| formula | symmetry | method | T_vis of a 10 nm film [%] | spectral width of the hyperbolic regime [eV] | avg. Im ε_inter for λ from 800 to 2500 nm |
|---|---|---|---|---|---|
| W₂Ca₂N₅ | #12 | r2SCAN | 72 | 0.57 | 1.2 |